{"compound": "InP", "space_group": "F-43m, cubic", "system": "pure shear stress on the (111) plane in the [1-10] direction", "method": "DFT (r2SCAN)", "distance between the In-P neighbours that the load stretches most (at 0% shear strain) [Å]": 2.558, "distance between the In-P neighbours that the load stretches most (at 1.4% shear strain) [Å]": 2.558, "distance between the In-P neighbours that the load stretches most (at 3.5% shear strain) [Å]": 2.558, "distance between the In-P neighbours that the load stretches most (at 7% shear strain) [Å]": 2.561, "distance between the In-P neighbours that the load stretches most (at 10.5% shear strain) [Å]": 2.566, "distance between the In-P neighbours that the load stretches most (at 14% shear strain) [Å]": 2.573}